Simulation summary

CGa4Cl6O in R3m / rev-vdW-DF2 / electron effective mass 1.39 m_e
Sc3SbIn2F14 in Imm2 / DFT (r2SCAN) (remark: doubtful) / electron effective mass 4.00 m_e
ZrPt<sub>2</sub>Se<sub>6</sub> in C2/m, No. 12, +2.4% equibiaxial strain in (001), other strain components zero / TM / electron effective mass 0.71 m_e
YGeTaO<sub>6</sub> in P312, No. 149, -2% (0001) biaxial strain / mBJ (remark: doubtful) / electron effective mass 1.27 m_e
Cs<sub>3</sub>NaSe<sub>4</sub> in Immm, No. 71, lattice fixed to that of Cs<sub>3</sub>NaTe<sub>4</sub> / PBEsol+D3(BJ) / electron effective mass 0.44 m_e
Ga7PAs6 in R3m, on the lattice of Al7PAs6 / r2SCAN+rVV10 / electron effective mass 0.06 m_e
C<sub>3</sub>H<sub>5</sub>AuClN in P2<sub>1</sub>/m, No. 11 / r2SCAN+D4 / electron effective mass 2.42 m_e
R-Nb<sub>2</sub>O<sub>5</sub> in C2/m, No. 12, +1% (010) biaxial strain / LAK / electron effective mass 0.73 m_e; vs lab value: Nb2O5 (α): electron mass = 4 m_e (oxygen-deficient, n-type, Seebeck effect)